Formula & Space group & Functional & Width of the transparency window above the lowest plasmon [eV] & Energy width of the hyperbolic regime [eV] & CIELAB chroma & Lightness index L* & a* value & b* \\
\hline
Na₂Li₂Cu₄S₅ & I-4m2, #119 & r²SCAN & 0.43 & 0.00 & 16 & 40 & -15 & 7 \\